First-principles data

- gas-phase reaction Hf(CH3O)(MeCp)2(CH3) → Hf(cyclo[C(CH2)CHCHCHCH])(MeCp)(CH3) + CH3OH: r2SCAN+rVV10//PBE0-D3(BJ) (remark: not checked against measurements) reaction enthalpy at 298 K 237.2 kJ/mol
- gas-phase reaction GaH2(vinyl) → GaH3 + C2H2: ωB97M-V//PBE0-D3(BJ) (remark: not checked against measurements) reaction enthalpy at 298 K 171.5 kJ/mol, Gibbs energy of reaction at 298 K and 1 bar 135 kJ/mol, Gibbs energy of reaction at 500 K and 1 bar 111 kJ/mol, Gibbs energy of reaction at 700 K and 1 bar 86 kJ/mol